Computed values

ordered Ru3Al2Si0.5Ge0.5 [C2/m], +0.5% uniaxial strain along [100] by DFT (PBEsol) => mean atomic volume 13.0 A^3/atom
PtSe2Te2Zr [P-3m1] by HSE06+D3(BJ) (remark: doubtful: it includes the strain energy of another functional's geometry) => formation enthalpy -0.96 eV atom⁻¹
CrFeH [Pmma], +1.5% biaxial strain in the (100) plane by optB88-vdW => density of states within about 0.2 eV of the Fermi energy 0.833 states/eV per atom, E_strained − E_unstrained 6.043 meV/atom, direction-averaged in-plane stress σip (positive for tension) 7.758 GPa
ordered Rb0.5K0.5CO [Cmcm], -3% uniaxial strain along [010] by CHGNet 0.3.0 (machine-learned potential) => E_strained − E_unstrained 4.243 meV/atom, uniaxial tensile stress (negative in compression) -2.585 GPa